HSE gives an O atom (bonded to 1 Si at 1.61 Å and 1 Hf at 2.00 Å with an angle of 130°; 4.9 Å from the defect's centre; 0.8 Å into the amorphous SiO2 from the interface) at an O vacancy with added 2 H (charge +2; 0.1 Å into the monoclinic HfO2 from the interface) in a stack of m-HfO₂(001) on a-SiO₂ (remark: one small model of the interface) a ground-state O partial charge from intrinsic atomic orbitals of -0.84 e.

HSE predicts that an O atom (bonded to 1 Ga at 1.88 Å, 2 Zn at 1.97 to 2.02 Å and 1 Hf at 2.30 Å; 2.6 Å from the defect's centre; 0.8 Å into the amorphous InGaZn4O7 from the interface) at an O vacancy with added F (charge +1; 1.8 Å into the amorphous HfO2 from the interface) in a stack of a-HfO₂ on a-InGaZn₄O₇ (remark: one small model of the interface) has a ground-state O partial charge from intrinsic atomic orbitals of -1.07 e.

HSE predicts that an O atom (bonded to 2 Si at 1.62 Å with an angle of 148°; 2.4 Å from the defect's centre; 5.5 Å into the amorphous SiO2 from the other interface) at an O vacancy (charge 0; 4.5 Å into the amorphous SiO2 from the interface) in a stack of SiO₂ on Si₀.₅Ge₀.₅(001) pseudomorphic to Si (remark: one small model of the interface; the alloy is an ordered stand-in) has a ground-state O partial charge from intrinsic atomic orbitals of -0.92 e.

HSE predicts that an O atom (bonded to 2 Si at 1.64 to 1.66 Å with an angle of 139°; 2.0 Å from the defect's centre; 0.1 Å into the Si from the Si/SiO2 interface at the channel's lower face) at a Si dangling bond (backed by two Si and one O) with added F (charge 0; 0.2 Å into the amorphous SiO2 from the Si/SiO2 interface at the channel's lower face) in a stack of Si(001)/nitrided SiO₂/HfO₂ stack (remark: one small model of the interface) has a ground-state O partial charge from intrinsic atomic orbitals of -0.88 e.